Calculated properties

DFT-HSE06 gives a pair made of sulfur substituting for oxygen and an oxygen vacancy defect in ferroelectric orthorhombic hafnia (most stable configuration on the diffusion path) (remark: a rival form or path lies close; not checked against measurements) an algebraically smallest eigenvalue of Pij, the elastic dipole tensor, in the 0 charge state (positive if the crystal expands) of -1.6 eV, a middle principal value of the elastic dipole tensor Pij at q = 0 (positive = expands the crystal) of 9.0 eV and a P1 in the 0 charge state (elastic dipole principal values ordered P1 ≥ P2 ≥ P3, positive for dilatation of the crystal) of 21.7 eV.
DD-r²SCAN predicts that a pair made of a substitutional platinum atom and a hydrogen interstitial defect in diamond cubic silicon (space group Fd3̄m) (most stable configuration of each charge state) (remark: the spin is unsure) has a lowest diagonal component of the elastic dipole tensor in its principal axes, for charge state -1 and a Fermi level at the valence band edge (positive if it swells the crystal) of -8.6 eV, a middle eigenvalue of the elastic dipole tensor, charge state -1, EF at the valence band maximum (positive for lattice expansion) of 1.3 eV and a P_max(q = -1, EF = E_VBM), largest eigenvalue of the elastic dipole tensor (positive = expansion) of 8.5 eV.
DFT-HSE06 predicts that a pair made of titanium substituting for magnesium and an oxygen vacancy defect in magnesia (space group Fm3̄m) (most stable configuration of each charge state) (remark: the supercell may bias an open shell's anisotropy; not checked against measurements) has a lowest diagonal component of the elastic dipole tensor in its principal axes, for charge state +1 and a Fermi level at the valence band edge (positive if it swells the crystal) of 1.9 eV, a middle eigenvalue of the elastic dipole tensor, charge state +1, EF at the valence band maximum (positive for lattice expansion) of 4.2 eV and a P_max(q = +1, EF = E_VBM), largest eigenvalue of the elastic dipole tensor (positive = expansion) of 4.3 eV.
HSEsol predicts that a pair made of zinc substituting for aluminum and a hydrogen interstitial defect in alpha-aluminum oxide (most stable configuration of each charge state) (remark: the supercell may bias an open shell's anisotropy; not checked against measurements) has a lowest diagonal component of the elastic dipole tensor in its principal axes, for charge state +2 and a Fermi level at the valence band edge (positive if it swells the crystal) of 11.5 eV, a middle eigenvalue of the elastic dipole tensor, charge state +2, EF at the valence band maximum (positive for lattice expansion) of 13.9 eV and a P_max(q = +2, EF = E_VBM), largest eigenvalue of the elastic dipole tensor (positive = expansion) of 25.9 eV.
HSEsol gives a pair made of beryllium substituting for aluminum and beryllium substituting for aluminum in zincblende aluminum arsenide (most stable configuration of each charge state) (remark: the pair may not be bound; not checked against measurements) a lowest diagonal component of the elastic dipole tensor in its principal axes, for charge state -2 and a Fermi level at the valence band edge (positive if it swells the crystal) of -10.4 eV, a middle eigenvalue of the elastic dipole tensor, charge state -2, EF at the valence band maximum (positive for lattice expansion) of -10.3 eV and a P_max(q = -2, EF = E_VBM), largest eigenvalue of the elastic dipole tensor (positive = expansion) of -10.2 eV.
HSEsol predicts that a pair made of germanium substituting for gallium and lithium substituting for gallium in alpha-gallium(III) nitride (most stable configuration of each charge state) (remark: not checked against measurements) has a lowest diagonal component of the elastic dipole tensor in its principal axes, for charge state +1 and a Fermi level at the valence band edge (positive if it swells the crystal) of -1.1 eV, a middle eigenvalue of the elastic dipole tensor, charge state +1, EF at the valence band maximum (positive for lattice expansion) of 2.7 eV and a P_max(q = +1, EF = E_VBM), largest eigenvalue of the elastic dipole tensor (positive = expansion) of 6.7 eV.
DFT-HSE06 predicts that interstitial S in α-quartz GeO2 (space group P3121) (in the lowest form on its migration path) (remark: a rival form or path lies close; not checked against measurements) has an algebraically smallest eigenvalue of Pij, the elastic dipole tensor, in the 0 charge state (positive if the crystal expands) of 2.2 eV, a middle principal value of the elastic dipole tensor Pij at q = 0 (positive = expands the crystal) of 5.7 eV and a P1 in the 0 charge state (elastic dipole principal values ordered P1 ≥ P2 ≥ P3, positive for dilatation of the crystal) of 11.4 eV.
DFT-r2SCAN predicts that Fe on B's site next to a vacancy of B in BN (space group F-43m) (in the lowest form on its migration path) (remark: not checked against measurements) has a lowest diagonal component of the elastic dipole tensor in its principal axes, for charge state -3 and a Fermi level at the valence band edge (positive if it swells the crystal) of 14.5 eV, a middle eigenvalue of the elastic dipole tensor, charge state -3, EF at the valence band maximum (positive for lattice expansion) of 27.6 eV and a P_max(q = -3, EF = E_VBM), largest eigenvalue of the elastic dipole tensor (positive = expansion) of 33.5 eV.
DFT-HSE06 predicts that an iridium interstitial defect in zincblende gallium(III) arsenide (space group F4̄3m) (most stable configuration of each charge state) has an algebraically smallest eigenvalue of Pij, the elastic dipole tensor, in the 0 charge state (positive if the crystal expands) of 5.6 eV, a middle principal value of the elastic dipole tensor Pij at q = 0 (positive = expands the crystal) of 7.3 eV and a P1 in the 0 charge state (elastic dipole principal values ordered P1 ≥ P2 ≥ P3, positive for dilatation of the crystal) of 11.6 eV.
DFT-HSE06 gives a pair made of yttrium substituting for lanthanum and yttrium substituting for lanthanum in A-lanthana (most stable configuration of each charge state) (remark: the supercell may bias an open shell's anisotropy; not checked against measurements) a lowest diagonal component of the elastic dipole tensor in its principal axes, for charge state +1 and a Fermi level at the valence band edge (positive if it swells the crystal) of -11.6 eV, a middle eigenvalue of the elastic dipole tensor, charge state +1, EF at the valence band maximum (positive for lattice expansion) of -7.7 eV and a P_max(q = +1, EF = E_VBM), largest eigenvalue of the elastic dipole tensor (positive = expansion) of -5.1 eV.
DFT-r2SCAN predicts that an indium interstitial defect in rhombohedral LAO (space group R3̄c) (most stable configuration on the diffusion path) (remark: rough, as the host's stress is far from linear; depends on the cell's size; a rival form or path lies close; not checked against measurements) has a lowest diagonal component of the elastic dipole tensor in its principal axes, for charge state +1 and a Fermi level at the valence band edge (positive if it swells the crystal) of 33.0 eV, a middle eigenvalue of the elastic dipole tensor, charge state +1, EF at the valence band maximum (positive for lattice expansion) of 34.4 eV and a P_max(q = +1, EF = E_VBM), largest eigenvalue of the elastic dipole tensor (positive = expansion) of 51.8 eV.
DFT-r2SCAN predicts that a pair made of a substitutional aluminum atom and a substitutional arsenic atom in α-germanium (most stable configuration of each charge state) has an algebraically smallest eigenvalue of Pij, the elastic dipole tensor, in the 0 charge state (positive if the crystal expands) of 0.9 eV, a middle principal value of the elastic dipole tensor Pij at q = 0 (positive = expands the crystal) of 1.5 eV and a P1 in the 0 charge state (elastic dipole principal values ordered P1 ≥ P2 ≥ P3, positive for dilatation of the crystal) of 1.5 eV.
DFT-r2SCAN predicts that a pair made of germanium substituting for yttrium and an oxygen vacancy defect in C-type yttria (most stable configuration of each charge state) (remark: not checked against measurements) has a lowest diagonal component of the elastic dipole tensor in its principal axes, for charge state +1 and a Fermi level at the valence band edge (positive if it swells the crystal) of -9.5 eV, a middle eigenvalue of the elastic dipole tensor, charge state +1, EF at the valence band maximum (positive for lattice expansion) of -5.2 eV and a P_max(q = +1, EF = E_VBM), largest eigenvalue of the elastic dipole tensor (positive = expansion) of -2.8 eV.
DD-r²SCAN predicts that a sulfur-on-zinc antisite defect in zincblende zinc sulphide (most stable configuration of each charge state) (remark: not checked against measurements) has an algebraically smallest eigenvalue of Pij, the elastic dipole tensor, in the 0 charge state (positive if the crystal expands) of -0.6 eV, a middle principal value of the elastic dipole tensor Pij at q = 0 (positive = expands the crystal) of 7.5 eV and a P1 in the 0 charge state (elastic dipole principal values ordered P1 ≥ P2 ≥ P3, positive for dilatation of the crystal) of 8.3 eV.
DD-r²SCAN gives a pair made of scandium substituting for zirconium and a hydrogen interstitial defect in m-zirconium dioxide (most stable configuration of each charge state) (remark: not checked against measurements) an algebraically smallest eigenvalue of Pij, the elastic dipole tensor, in the 0 charge state (positive if the crystal expands) of -3.3 eV, a middle principal value of the elastic dipole tensor Pij at q = 0 (positive = expands the crystal) of -1.3 eV and a P1 in the 0 charge state (elastic dipole principal values ordered P1 ≥ P2 ≥ P3, positive for dilatation of the crystal) of 2.4 eV.
DFT-HSE06 gives a pair made of lanthanum substituting for zirconium and nitrogen substituting for oxygen in HZO (space group Pc) (ordered alloy, lowest-energy configuration for each charge state) (remark: the supercell may bias an open shell's anisotropy; not checked against measurements) a lowest diagonal component of the elastic dipole tensor in its principal axes, for charge state +1 and a Fermi level at the valence band edge (positive if it swells the crystal) of 18.5 eV, a middle eigenvalue of the elastic dipole tensor, charge state +1, EF at the valence band maximum (positive for lattice expansion) of 22.0 eV and a P_max(q = +1, EF = E_VBM), largest eigenvalue of the elastic dipole tensor (positive = expansion) of 30.4 eV.